Computed values

With r²SCAN+rVV10, we obtain for a tetragonal PbZr<sub>0.5</sub>Ti<sub>0.5</sub>O<sub>3</sub>(001) thin film (space group P4mm) with aluminum (001) top and bottom electrodes shorted together (17 cation planes thick, ending in PbO, ordered alloy, fcc Al strained to fit the film, abrupt single-domain model, at the interface that the polarization points toward) (remark: not checked against measurements; an electrode reconstructed) a distance from the film's outermost cations to the electrode's first plane of 2.47 Å, a buckling of the electrode's first plane of 1.09 Å, a Bader charge of the nearer half of the electrode of 2.22 e/nm², a mean Bader charge of the film's outermost O of -1.33 e and a greatest height of the film's O beyond its outermost cations of -0.15 Å.